Computed values

compound, case, theory, remark, lower limit of log10 of the uptake-rate ratio W(110)/Si3N4 at 150 °C, lower limit of log10 of the uptake-rate ratio W(110)/Si3N4 at 250 °C, lower limit of log10 of the uptake-rate ratio W(110)/Si3N4 at 350 °C, "upper bound on log10 of the uptake-rate ratio, W(110) to Si3N4, at 150 °C", "upper bound on log10 of the uptake-rate ratio, W(110) to Si3N4, at 250 °C", "upper bound on log10 of the uptake-rate ratio, W(110) to Si3N4, at 350 °C"
uncovered W(110) vs. NH2/NH-terminated amorphous Si3N4 (4.3 and 4.3 per nm² respectively), "initial uptake of HfCl4 after the inhibitor 1,3-dimethylimidazol-2-ylidene (100 Pa; a full layer wherever it stays), at 10 Pa precursor", transition-state theory on r²SCAN+rVV10 (no better than guessing on published processes), "this method missed its lab check on sticking probabilities; first steps on ideal surfaces, not a film's selectivity; one patch of a glass that a learned potential made; the limits are for a further step that takes 1 s or no time; the slab has a lower form; this approach missed its lab check on selectivity; uptake on Si3N4 may be too high; uptake on W(110) is rough", -12.0, -13.1, -13.9, -3.4, -3.6, -3.7